crystal & space group & system & method & remark & result \\
\hline
reconstructed OH-terminated amorphous InGaZnO₄ after substitution of OH by Br at an areal density of 3.4 nm⁻² & - & recoil ejection of Zn from the surface, θ = 0° kick along the outward normal to Zn, 13.34 eV, anchored by 3 Zn-O and 1 Zn-Br bonds, 1.80 Å below the highest atom, 1.16 nm² cell, 0 K, single trajectory & r2SCAN molecular dynamics & a learned potential made the glass & E⊥(Zn) at t = 8.54 fs 12.51 eV; E⊥(Zn) at t = 17.52 fs 10.61 eV; E⊥(Zn) at t = 26.52 fs 8.94 eV; E⊥(Zn) at t = 37.02 fs 7.79 eV; E⊥(Zn) at t = 47.52 fs 6.67 eV; E⊥(Zn) at t = 59.52 fs 5.21 eV \\
gas-phase reaction Hf(CH3)2Cp2 + SiCl(OSiH3)3 → Hf(CH3)2CpCl + Si(OSiH3)3(cyclo[CHCHCHCHCH]) & - & second reactant: a molecular model of a chloride; surface modeled: silica & r2SCAN-D4//ωB97X-D3(BJ) & not checked against measurements & H(TS) − ΣH(isolated starting reactants) at 298 K for step 2 of 2 on the singlet path 130.3 kJ mol⁻¹ \\
gas-phase dissociation P(SiMe3)Cl2 → PCl2 + SiMe3 & - & - & PBE0-D3(BJ)//ωB97X-D3(BJ) & not checked against measurements & dissociation energy at 0 K 2.81 eV \\
Ga_Hf point defect close to the interface of amorphous HfO₂ on amorphous In₃GaZn₂O₈ & - & 1.9 Å deep in the a-HfO₂ layer measured from interface 1, bonded to 8 O & hybrid DFT (HSE06) & one site in one model; a metastable level; includes a wider rearrangement of the stack; involves a charge at which the stack's own anions bond to each other; not converged with the cell's size; this method missed its lab check; includes rebonding & ΔQ (+1/0) 12.9 amu^½ Å \\
amorphous In-Ga-Zn oxide (In:Ga:Zn = 1:2:1) & - & O atom (neighbours Zn at 1.91 Å (which has 4 O), Ga at 1.94 Å (4 O), Zn at 2.14 Å (5 O), In at 2.15 Å (6 O); 3.27 Å from the defect) at an O vacancy with two H 2.4 and 2.7 Å away (charge +1; as H2; the missing O was bonded to 1 In, 1 Ga and 1 Zn; the metals nearest to the vacant site are Ga at 2.0 Å, Zn at 2.0 Å, In at 2.9 Å, Ga at 3.1 Å and Ga at 3.2 Å) & DFT (r2SCAN) & not checked against measurements; a learned potential made the glass; this form is never the stable one in HSE06 & ¹⁷O isotropic hyperfine coupling constant -28.0 MHz; principal value of A(¹⁷O) with the smallest magnitude -20.0 MHz; principal ¹⁷O HFCC (middle in magnitude) -20.1 MHz; ¹⁷O hyperfine tensor eigenvalue of greatest magnitude -44.0 MHz \\
surface formed when 3.1 O atoms per nm² are added to clean Ge(100) with p(2×2) dimer buckling & - & recoil ejection of Ge from the surface, kick along the outward normal to the Ge atom, which has 1 Ge-Ge and 3 Ge-O bonds to the surface and is outermost, 1.28 nm² cell at 0 K, one trajectory after a recoil of 4.322 eV, the departing fragment being the kicked atoms with any ligands that hung on them, less any that have broken away & r2SCAN molecular dynamics & may be off, as the trajectory didn't conserve energy well & upward displacement of the departing fragment at t = 235.39 fs 3.52 angstrom \\
O dangling bond (backed by three Hf) with F in place of the O near the interface of amorphous HfO2 on monolayer MoS2 & - & within non-crystalline HfO₂, 2.0 Å from interface no. 1 & HSE06+D3(BJ) & one site in one model; shallow levels aren't counted & energetically favored charge state across the whole bandgap of monolayer (ML) MoS₂ 0.00 e \\
bilayer of GaSe-type Ga2SeTe (Te-Ga-Ga-Se from the bottom) on SnSe2 midway between AbC AbbA and AbC BccB stacking & - & site order bottom to top, uppercase = anion, coherently strained layers & r2SCAN+rVV10 & not checked against measurements; rough, as the gap is nearly or fully closed & energy relative to AbC AbbA stacking 18.24 meV per unit cell; interlayer distance between facing atomic planes 3.472 angstrom; electrostatic potential difference (vacuum above minus vacuum below) -121.7 mV \\
cubic Y₂O₃ & Ia3̄ & defect pair of interstitial hydrogen and a germanium-for-yttrium substitution, charge +1, spin 1/2, on the Y site with 6 O at a mean 2.28 Å, about C1 symmetry, nucleus: O with 3 Y at 2.23 to 2.25 Å, 2.59 Å from the atom with the most spin & hybrid DFT (HSE06) & this charge is never the stable one & isotropic ¹⁷O HFCC -37.0 MHz; anisotropic ¹⁷O hyperfine coupling constant b (A∥ = a + 2b) -12.1 MHz; ¹⁷O quadrupolar coupling constant CQ -1.27 MHz; η 0.59; local spin population from Voronoi analysis 0.079 electrons; s-orbital spin population in the atom's PAW sphere 0.005 electrons \\
β-Si₃N₄(0001) surface terminated with 6.0 NH₂ and 6.0 NH per nm² & - & band of the symmetric N-H stretch of weakly hydrogen-bonded NH2 bonded to Si (3 modes per cell) at the reacting site before the step N-H* + Si(nPr)(OMe)3 → N-Si(nPr)(OMe)2* + MeOH, supercell cross-section 1.5 nm² & DFT-PBEsol & - & average bond length for the stretching mode 1.023 angstrom \\
In-Ga-Zn oxide (amorphous, 3:2:1 metal atomic ratio) & - & O atom (of a hydroxyl; neighbours Ga at 1.95 Å (which has 4 O), In at 2.20 Å (5 O), In at 2.35 Å (6 O); H at 0.990 Å; 0.99 Å from the defect) at interstitial H (charge +1; as a hydroxyl; nearest metals Ga at 2.4 Å, In at 2.5 Å, In at 2.8 Å, In at 2.9 Å and In at 3.0 Å) & DFT (r2SCAN) & such values missed their lab check; a learned potential made the glass; the sign means little, as η is near 1 & ¹⁷O C_Q -4.66 MHz; quadrupole asymmetry parameter η 0.87 \\
GaN & - & defect pair of interstitial fluorine and an indium-for-gallium substitution, defect charge -1, Cs point symmetry & DFT (r2SCAN) & further local modes may be missing & average F–Ga bond length over 3 bonds to the defect F 2.005 angstrom; net integrated spin magnetization 0 μB \\
Si–O bond cleavage in SiF₃-OSi(OH)₃ (SiO₂ cluster model) by acetic acid in aqueous solution & - & with 3 extra explicit water molecules and 1 M etchant, via an associative route & r2SCAN-D4/SMD//B3LYP-D4 & this method missed its lab check; the change with temperature is unreliable & common logarithm of the transition-state theory (TST) rate per bond per second in 1 molar etchant at 80 °C 4.9 \\
anatase (TiO₂) & - & chromium-for-titanium substitution, charge -1, spin 3/2, about D2d symmetry, nucleus: O with 2 Ti at 1.87 to 1.95 Å and 1 Cr at 1.97 Å, 1.97 Å from the atom with the most spin, mean of 4 alike & r2SCAN on HSE06 geometries & in a test radical the isotropic part was over 25% off the all-electron value & isotropic ¹⁷O HFCC -0.01 MHz; anisotropic ¹⁷O hyperfine coupling constant b (A∥ = a + 2b) 0.81 MHz \\
Al(CH₃)I₂ + HI → AlI₃ + CH₄ (gas-phase protonolysis) & - & - & transition-state theory with Eckart tunneling on PBE0-D3(BJ)//ωB97X-D3(BJ) & the same calculation in ωB97M-V missed its lab check on rates & log10 of the high-pressure-limit rate constant (cm³ molecule⁻¹ s⁻¹) at 100 °C -15.2; log10 of the high-pressure-limit rate constant (cm³ molecule⁻¹ s⁻¹) at 200 °C -15.0; log10 of the high-pressure-limit rate constant (cm³ molecule⁻¹ s⁻¹) at 300 °C -14.8; log10 of the high-pressure-limit rate constant (cm³ molecule⁻¹ s⁻¹) at 400 °C -14.6 \\
initially bare amorphous Al2O3, after adsorbing 2.7 HBr per nm² & - & removal of one surface atom as AlBr3(g), 1.11 nm² cell & r2SCAN+rVV10 & not checked against measurements; a rebuilt layer, which a real surface needn't reach; an upper bound; one patch of a glass that a learned potential made & lowest removal energy found among the sites, with any ligands supplied by the surface 7.20 eV \\